We ran HISS on V_O with added F near the a-La$_{2}$O$_{3}$/a-SiO$_{2}$ interface (0.5 Å into the a-La$_{2}$O$_{3}$ from interface 1) (remark: one site in one model; a metastable level in HSE06; includes a wider rearrangement of the stack; the same calculation in HSE06 missed its lab check) and found that its transition level above valence band of amorphous La2O3 (+1/0) is 5.11 eV and its transition level above valence band of amorphous La2O3 (0/-1) is 2.84 eV.
When an O vacancy with added H near the interface of amorphous La2O3 on amorphous HfO2 (0.5 Å into the amorphous HfO2 from interface 1) is calculated with r2SCAN (remark: one site in one model; a metastable level in HSE06; the glass itself may hold the carrier; the same calculation in HSE06 missed its lab check), the transition level above valence band of amorphous La2O3 (+1/0) is 3.61 eV and the transition level above valence band of amorphous La2O3 (0/-1) is 3.45 eV.